Calculated properties

tetragonal CuGaSnS<sub>4</sub> (space group I-4, No. 82) by r²SCAN+rVV10 → incompressibility 48 GPa
triclinic AgTiF<sub>6</sub> (space group P-1, No. 2) by r²SCAN → magnetic moment per atom 0.00 μB per atom
epsilon-Ag3Sn (space group Pmmn), (001) surface, another cut by r²SCAN → E<sub>vac</sub> − E<sub>F</sub> 4.30 eV
La4BiTe3 (space group I4/mmm) by r²SCAN+rVV10 → average volume per atom 34.4 Å³ per atom
rhombohedral Nb<sub>6</sub>Fe<sub>7</sub> (space group R-3m, No. 166) by PBEsol → incompressibility 220 GPa
Sr2CuCrO3S (space group P4/nmm) by HSE06 → calculated minimum direct energy gap 2.91 eV
orthorhombic LaV<sub>3</sub>O<sub>9</sub> (space group C222<sub>1</sub>, No. 20) by HSEsol → calculated minimum direct energy gap 4.33 eV, ρ 3.50 g cm⁻³, signed distance to the hull of all other phases (positive above) 32 meV per atom
monoclinic Mg<sub>2</sub>Si<sub>2</sub>AsP<sub>3</sub> (space group C2, No. 5) by r²SCAN → incompressibility 75 GPa